| compound | space group | system | functional | remark | E_vac − EF [eV] | measured |
|---|---|---|---|---|---|---|
| titanium diantimonide (TiSb2) | I4/mcm, #140 | (101) surface plane, 4.3-Å-thick slab | GGA-PBEsol | - | 4.51 | - |
| Co-Ni-Al compound CoNiAl2 | P4/mmm, #123 | (110) surface plane, 8.2-Å-thick slab | LDA | - | 4.93 | - |
| ZrMo3Se3Te5 | Pm, #6 | freestanding sheet, 1-layer | r2SCAN+rVV10 | doubtful | 5.46 | - |
| CuCrF4 | Cmmm | (100) surface, 6.8 Å film | GGA-PBE | - | 5.69 | - |
| Li2AgAl | F-43m | (110) surface, 8.8 Å film | PBE+D4 | - | 3.90 | - |
| Ti2CN | R-3m, #166 | (10-10) surface plane, 5.2-Å-thick slab | PW91 | - | 3.62 | - |
| rock salt scandium nitride | Fm-3m, #225 | (110) surface plane, 11.1-Å-thick slab | GGA-PBEsol | - | 3.19 | - |
| scandium indium aluminum nitride Sc2In2AlN5 | C2/m, #12 | (100) surface plane, 13.7-Å-thick slab | r²SCAN | - | 5.18 | - |
| TaTe4 | P4/mcc | (110) surface, 13.8 Å film | HSEsol | doubtful | 3.98 | - |
| CaSn | Cmcm | (010) surface, 22.9 Å film | LDA | - | 2.77 | - |
| Ru-Co compound RuCo2 | P-3m1, #164 | (0001) surface plane, 6.1-Å-thick slab | LDA | not the ground state | 5.29 | - |
| CaCo2Ge2 | I4/mmm | (101) surface, 11.1 Å film | optB86b-vdW | - | 4.50 | - |
| ruthenium iridium silicide RuIrSi2 | P4/mmm, #123 | (110) surface plane, 6.3-Å-thick slab | GGA-PBEsol | - | 5.04 | - |
| HfNi | - | (010) film, about 15 Å thick | PW91 | - | 3.86 | - |
| zirconium titanium carbide Zr4TiC5 | C2/m, #12 | (100) surface plane, 4.7-Å-thick slab | r²SCAN | - | 3.77 | - |
| tantalum niobium carbide Ta2NbC3 | P-3m1, #164 | (10-10) surface plane, 10.9-Å-thick slab | r²SCAN | - | 4.24 | - |
| MnPdTe2 | P-3m1 | (11-20) surface, 4.1 Å film | PW91 | - | 4.60 | - |
| sodium silicide NaSi2 | P4132, #213 | (001) surface plane, 4.8-Å-thick slab | GGA-PBEsol | - | 3.55 | - |
| HfTeS2 | - | sheet | GGA-PBEsol | - | 4.56 | - |
| indium (In) | - | (0001) thin film, approximately 8 Å thick, with Ag on the outermost In sites | r²SCAN | - | 4.17 | - |
| CuO | P42/mmc | (101) surface, 7.7 Å film | PBE+U | - | 5.07 | CuO (C2/c): work function 5.34 eV (photoemission) |
| HfZrSe2Te2 | - | freestanding sheet | GGA-PBE | - | 4.83 | - |
| Zr2Ti3N5 | C2/m | (001) surface, 19.5 Å film | GGA-PBE | - | 2.12 | - |
| Hf2Se3Te | Cm, #8 | freestanding sheet, thickness of 2 layers | vdW-DF-C09 | doubtful | 5.02 | - |